DFT results

We ran DFT-LDA on a neutral Ga-on-P antisite in Ca4GaP (P4/mmm) (24 atoms per supercell) and found that its D(E) averaged from about 0.4 eV below to about 0.4 eV above EF is 0.585 states/eV per atom.
When a neutral missing Pd atom in ScPd2AgGa2 (P-3m1) (36 atoms per supercell) is calculated with HSE06 hybrid DFT, the D(E) averaged from about 0.4 eV below to about 0.4 eV above EF is 0.359 states/eV per atom.
When AuAg2Sn (P4/mmm) is calculated with HSE06 hybrid DFT, the D(E) averaged from about 0.4 eV below to about 0.4 eV above EF is 0.256 states/eV per atom.
We ran DFT (PBEsol) on Pb substituting for Mg in Ca2MgPt4Al3 (P-4m2) (1/4 substitution) (remark: doubtful: it relaxed to a cell whose proportions differ from the given one's by over 8%) and found that its D(E) averaged from about 0.4 eV below to about 0.4 eV above EF is 0.451 states/eV per atom.
We ran HSE12s on Zr6AuSn2 (P31m) and found that its D(E) averaged from about 0.4 eV below to about 0.4 eV above EF is 0.730 states/eV per atom.
When a neutral Zr-on-Nb antisite in HfZrNb2S8 (C2/m) (24-atom cell) is calculated with r2SCAN+D3(BJ), the D(E) averaged from about 0.4 eV below to about 0.4 eV above EF is 0.330 states/eV per atom.
We ran HSE12s on CaIrP (P213) and found that its D(E) averaged from about 0.4 eV below to about 0.4 eV above EF is 0.190 states/eV per atom.
When Ca4Cu3Al (Pmm2) is calculated with r2SCAN+D3(BJ)-ATM, the D(E) averaged from about 0.4 eV below to about 0.4 eV above EF is 0.624 states/eV per atom.